DFT results

At the DFT-r2SCAN level, the (010) surface of Pb2SnSe3 (Cmmm) (9.1 Å film) shows a mean distance to the nearest neighbour of 2.956 Å, a distance between the film's outermost nuclei of 5.977 Å and a shortest distance between two atoms of 2.885 Å.
According to HSEsol, the Ga$_\text{In}$ defect in In$_3$Rh$_2$Hf$_3$ (P31m, no. 157) (substituted fraction x = 1/18) has a density of states within about 0.4 eV of the Fermi level of 0.331 states/eV per atom.
According to PBEsol+U+SOC, GdPdSb (P63mc) has a density of states within about 0.2 eV of the Fermi level of 0.149 states/eV per atom, a largest spin moment on one atom of 6.867 μB and a largest orbital moment on one atom, in size of 0.004 μB.
According to N12, the Mn$_\text{Ti}$ defect in ilmenite TiNiO$_3$ (7.14% Mn-doped) (remark: not the ground state; doubtful) has a net spin moment of the cell of 27 μB and a largest spin moment on one atom of 1.475 μB.
At the HSE06+D3(BJ) level, an isolated sheet of PtSnVSe$_6$ (Cm, no. 8) (2L) shows a computed band gap of 0.21 eV.
At the MACE-MPA-0 (machine-learned potential) level, Bi$_3$Ba (C2/m, no. 12) shows an energy of formation of -0.47 eV/atom.
According to DFT-PBEsol, La$_2$AsSb (P4/mmm, no. 123) has a lowest optical phonon at the zone centre (negative if imaginary) of 65.14 cm⁻¹.
At the DFT-PBEsol level, the neutral v$_\text{Si}$ defect in Co$_3$RuSi$_4$ (P4/mmm, no. 123) (periodic cell with 32 atoms) shows a density of states within about 0.4 eV of the Fermi level of 0.575 states/eV per atom, a spin polarisation near the Fermi level of -3.74 %, a net spin moment of the cell of 3.532 μB and a largest spin moment on one atom of 0.508 μB.